Calculated properties

compound  space group  theory  result
Ba3Cd2Sb4  C2/m, #12  r2SCAN+rVV10  real part of the dielectric function at 633 nm 19; ε2 at 633 nm 7.9
K2BaCeS4  Imma, #74  r2SCAN+rVV10  volume per atom 29.3 A^3/atom
AgAu5  P-62m, #189  r2SCAN meta-GGA  volume per atom 17.5 A^3/atom
Mg3Ga4Al  Pmma, #51  r2SCAN meta-GGA  product of resistivity and electron mean free path along the least favourable axis 9.93 ×10⁻¹⁶ Ω m²